Computed values

[rVV10] tetragonal Cd₃MgO₆Sn₂ [P4mm]: heat of formation = -1.24 eV atom⁻¹
[TPSS] monoclinic ordered SnS₀.₂₅Se₁.₇₅ [Pm] (remark: doubtful: it includes the strain energy of another functional's geometry): heat of formation = -0.41 eV atom⁻¹